[SevenNet-l3i5+D3(BJ) (machine-learned potential)] HfZr2SiC4 (P3m1), +1.5% biaxial strain in the (11-20) plane, other dimensions held: E_strain = 6.973 meV atom⁻¹, ⟨σ∥⟩ (tension positive) = 4.954 GPa